Calculated properties

Q: What does LDA give for Sc-substituted SrTiO3 perovskite (2 Sc replacing Ti, 1 O vacancy, 8-f.u. cell) (0 K clamped monodomain response, lowest-energy atomic arrangement found, zero-stress geometry in Pm, axes apc ≤ bpc ≤ cpc) (remark: the same calculation in r2SCAN+rVV10 missed its lab check; the cell is polar, so this may be a frozen ferroelectric's response; its symmetry isn't settled; omits the quantum motion that keeps real SrTiO3 non-polar)?
A: The relative permittivity εr in the b direction from the D–E chord between ±1 MV/cm is 133, the electric-field-induced polarisation in the b direction under 1 MV/cm is 11.65 μC/cm² and the stored energy density at 1 MV/cm along the b axis is 3.93 J/cm³.

Q: What does B2GP-PLYP-D3(BJ)//ωB97X-D3(BJ) give for gaseous Mo(iPrCp)⁻ (septet, anion of: (isopropylcyclopentadienyl)molybdenum) (remark: the singlet is spin-contaminated, so the true gap may differ much)?
A: The electronic energy of the singlet relative to the septet is 0.43 eV.

Q: What does HSE06 on r²SCAN geometries give for an H that isn't a hydroxyl's at an O vacancy holding one H (charge 0; with one electron trapped on metals) in a-InGaZnO (In:Ga:Zn = 1:3:6) (remark: not checked against measurements; a learned potential made the glass; such forms are almost never the stable ones; some sites may ionize in a larger cell)?
A: The ⟨a_iso(¹H)⟩ over 14 sites is 69 MHz, the ¹H isotropic hyperfine coupling a_iso (lowest of 14 sites) is 2 MHz, the maximum ¹H Fermi contact term among 14 sites is 217 MHz, the variability (1 SD) of the Fermi contact term of the ¹H hyperfine interaction across 14 sites is 77 MHz, the isotropic ¹H hyperfine coupling (mean over the 5 sites where it's bonded to 1 Ga and 1 Zn) is 63 MHz and the isotropic ¹H hyperfine coupling (mean over the 3 sites where it's bonded to 1 Ga and 2 Zn) is 70 MHz.

Q: What does harmonic transition-state theory on optB88-vdW//rev-vdW-DF2 give for the reaction Ti(CH3CH(CH3)O)3N* → Ti(CH3CH(CH3)O)3* + N* on N/Ti-terminated TiN(100) (remark: the same calculation in rev-vdW-DF2 missed its lab check on barriers; the saddle has no imaginary mode on a rigid slab)?
A: The log₁₀ of the forward rate constant kf (s⁻¹) at 200 °C is -13.6, the log₁₀ of the forward rate constant kf (s⁻¹) at 300 °C is -8.9 and the log₁₀ of the forward rate constant kf (s⁻¹) at 400 °C is -5.5.

Task: estimate the r²SCAN + T-matrix and Boltzmann transport result for interstitial Al in C (space group Fd-3m) (charge +2, 1 unpaired electron, no free-carrier scattering, 1e20 defects/cm³, 300 K, relaxation-time approximation) (remark: this method missed its lab check on dopants that give free carriers; leaves out scattering by the defect's spin or reorientation).
Answer: frequency below which phonons carry 50% of the heat 4.5 THz and MFP at the 50% point of the phonon thermal conductivity accumulation function 2500 nm

Task: estimate the r²SCAN ΔSCF on r²SCAN+rVV10 geometries result for a C atom (bonded to 3 H and C; one of 3 alike) of intact adsorbed tBuNH2 on clean NiAl(110) slab (areal coverage of 1.08 per square nanometer) (remark: not checked against measurements).
Answer: initial-state part of the C 1s shift (relative to C bonded to 3 H and C in gaseous tBuNH2, after adding the adsorbate-free surface's work function) 1.41 eV

Task: estimate the HSE06 ΔSCF on r²SCAN geometries result for the C_N–Vac_N pair in beta-N4Si3 (charge +2, on the N site with 3 Si at 1.73 Å and the N site with 3 Si at 1.73 to 1.74 Å, atom: N with 3 Si at 1.66 to 1.77 Å, 2.8 Å from the defect) (remark: such values missed their lab check).
Answer: N 1s XPS chemical shift vs. the equivalent site in the defect-free crystal 1.78 eV and N 1s XPS chemical shift vs. the mean of all nitrogen sites in the defect-free crystal 1.88 eV

Q: What does r²SCAN give for a free-standing 0.6 nm diameter [111] nanowire of AlMo3 (space group #223) (16-atom Al4Mo12 repeat unit) (remark: not checked against measurements; magnetic here, unlike the bulk, perhaps spuriously)?
A: The formation energy per atom relative to the parent bulk crystal at 0 K is 1.955 eV/atom and the excess energy normalized by the nominal surface area at 0 K is 3.10 J/m2.